Calculated properties

| formula | system | theory | remark | solution energy (taking up rutile TiO2 and giving off monoclinic HfO2) [eV per Ti] | magnitude of the change on doping in the vacuum-level step [eV] |
|---|---|---|---|---|---|
| a free-standing (001) film of 6 cation layers cut from antipolar orthorhombic (Pbca) Hf0.5Zr0.5O2 | indexed on a 10.0 × 5.2 × 5.1 Å cell, Hf and Zr in alternate planes, bare, doped with 1 Ti for Hf per 53 Å² cell, dopants in the middle layers | LDA on r2SCAN+rVV10 geometries | not checked against measurements | 0.455 | 0.02 |